Computed values

crystal	symmetry	system	method	remark	radial force constant of the shortest Fe–B pair [eV/Å²]	Fe–B stretching force constant for the 2nd to 3rd nearest B atoms [eV/Å²]	Fe–B stretching force constant for the 4th nearest B atom [eV/Å²]	radial force constant of the shortest Fe–As pair [eV/Å²]	Fe–As stretching force constant for the 2nd to 3rd nearest As atoms [eV/Å²]	Fe–As stretching force constant for the 4th to 5th nearest As atoms [eV/Å²]
cubic boron arsenide	#216	Fe at an interstitial site, +1 charge state with 3 unpaired e⁻	DFT (PBEsol)	its small supercell probably lowers the symmetry; rough, as its electronic state depends on the k-points; sensitive to a small gap between the defect's levels	5.4	4.2	3.5	4.9	4.6	3.7